First-principles data

formula; space group; case; theory; remark; result
amorphous Al2O3 with 7.2 OH per nm²; -; "surface Al atom (bonded to 5 O, and to O of the adsorbate; 2.0 Å below the adsorbate-free surface's top heavy atom) beside intact adsorbed HCHO, coverage 0.90 per nm²"; r²SCAN ΔSCF on r²SCAN+rVV10 geometries; "one small patch, and a learned potential made the glass; the surface is metastable, as it has a lower form; at best metastable, as a reacted form is lower"; "E_B(Al 2p3/2) − E_B(substrate Al 2p3/2) 0.74 eV; initial-state contribution to the substrate-referenced aluminum 2p3/2 binding-energy shift 0.57 eV; final-state relaxation term in BE(Al 2p3/2) − BE(substrate Al 2p3/2) 0.17 eV"
gaseous SiCl(OMe)3; -; name: chlorotrimethoxysilane; ωB97M-V//ωB97X-D3(BJ); -; "weight of O-centered 2p orbitals in the vertical-ionization hole orbital 64 %; weight of Cl-centered 3p orbitals in the vertical-ionization hole orbital 15 %; weight of H-centered 1s orbitals in the vertical-ionization hole orbital 13 %; weight of C-centered 2p orbitals in the vertical-ionization hole orbital 7 %; root-mean-square radius of the orbital emptied on vertical ionisation 2.1 Å"
the (30-34) twin boundary in WC-type MoP; -; -; PBEsol + Landauer transport; the same calculation in r2SCAN missed its lab check on pure metals' clean boundaries; "area-normalized resistance 2.12 fΩ m²; average electron reflection coefficient 60.5 %; ballistic Landauer conductance per unit area 0.2847 ×10¹⁵ S/m²"
hexagonal Ru; P63/mmc; interstitial chlorine (Cl_i) diffusion, direction of maximum diffusivity, only weakly anisotropic, in 1 bar HCl + 1 bar H2, extrapolated from the dilute limit ignoring compound formation; r²SCAN + harmonic transition-state theory; "not checked against measurements; the small cell strains the interstitial, raising its energy; the small cell strains the saddle, raising its energy"; "log₁₀ of the permeability Φ (atoms m⁻¹ s⁻¹) at 100 °C -100.3; log₁₀ of the permeability Φ (atoms m⁻¹ s⁻¹) at 400 °C -48.0; log₁₀ of the permeability Φ (atoms m⁻¹ s⁻¹) at 800 °C -23.7"
beta-Si3N4; P63/m; complex formed by carbon on the silicon site and interstitial hydrogen, charge 0, spin 1/2, about Cs symmetry, nucleus: Si with 4 N at 1.72 to 1.80 Å, 2.93 Å from the atom with the most spin, mean of 2 alike; DD-PBE0 on HSE06 geometries; "this charge is never the stable one; the isotropic part lacks core polarization"; "isotropic hyperfine constant a(²⁹Si) -36.2 MHz; anisotropic ²⁹Si hyperfine constant b (A∥ = a + 2b) -2.81 MHz"
the gas-phase protolysis WCl6 + N2H4 → W(NH2NH)Cl5 + HCl; -; -; r²SCAN-D4//ωB97X-D3(BJ); the same calculation in ωB97M-V missed its lab check on activation energies; singlet TS enthalpy relative to isolated reactants (T = 298 K) 34.0 kJ mol⁻¹
alpha-quartz SiO2; P3221; Ga on Si's site next to interstitial H, charge 0, atom: O with 1 H at 0.98 Å, 1 Si at 1.68 Å and 1 Ga at 1.99 Å, 1.0 Å from the defect; r2SCAN; -; "ground-state q_Bader(O) -1.45 e; defect-induced change in the Bader charge on oxygen 0.18 e"
dissociation step *NH2NH → *NH2 + *NH on the (111) facet of Mo; -; -; optB88-vdW//rev-vdW-DF2; the same calculation in rev-vdW-DF2 missed its lab check; barrier height from the adsorbed reactant to the transition state 0.31 eV
L12 MgAg3; Pm-3m; orientation-averaged, single crystal, diffuse surface scattering (p = 0); r²SCAN + a Boltzmann size-effect model; "not checked against measurements; its bulk resistivity comes from a calculation that missed its lab check"; "resistivity of a 5 nm wide square wire at 295 K 20.1 micro-ohm cm; resistivity of a 10 nm wide square wire at 295 K 11.6 micro-ohm cm; resistivity of a 20 nm wide square wire at 295 K 7.22 micro-ohm cm; resistivity of a 50 nm wide square wire at 295 K 4.60 micro-ohm cm"
amorphous indium gallium zinc oxide with an atomic ratio of In:Ga:Zn = 3:1:1; -; O atom (neighbours Ga at 1.82 Å (which has 4 O), In at 2.07 Å (5 O), In at 2.09 Å (6 O)), pristine structure from quench run 4, 1 eV line broadening, absolute energy scale set by the measured peak of ZnO; r²SCAN with half a core hole; "not checked against measurements; a learned potential made the glass"; "σ_peak (O K-edge absorption, 1st of 4 peaks) 0.98 Mb; X-ray absorption cross-section σ at the 2nd of 4 O K-edge peaks 0.92 Mb; O K-edge XANES peak cross-section (peak 3 of 4) 0.86 Mb; maximum cross-section of the 4th of 4 peaks in the O K-edge absorption spectrum 0.49 Mb"
gaseous tBuCHO; -; name: 2,2-dimethylpropanal; binary-encounter-Bethe (BEB) theory on Hartree-Fock orbitals with an ωB97M-V threshold; not checked against measurements; "total ionisation cross section σ_ion for 70 eV electrons 13.3 Å²; total ionisation cross section σ_ion for 100 eV electrons 13.3 Å²; total ionisation cross section σ_ion for 200 eV electrons 10.8 Å²; total ionisation cross section σ_ion for 500 eV electrons 6.43 Å²; total ionisation cross section σ_ion for 1000 eV electrons 3.92 Å²"
orthorhombic LaTe2 (lanthanum telluride); Pma2; geometry optimized at the r²SCAN level, axis convention b < a < c; LAK; "without dispersion, so weakly bound layers or chains may lie too far apart; its Fermi surface is small, so slight doping could change this greatly"; Sharvin conductance per unit area through the (111) plane 0.0112 ×10¹⁵ S/m²